DFT results

Q: What does DFT (LDA) give for caesium auride (Pm-3m, no. 221) (uniaxial [111] strain of -2.25%) (remark: doubtful)?
A: The static dielectric constant is 10.0.

Measurements on Li2SiO3 (Cmc21) find a static permittivity of 6.7 (1 kHz to 10 MHz).
Task: estimate the DFT (LDA) result for dilithium metasilicate (Cmc21, no. 36).
Answer: static dielectric constant 6.0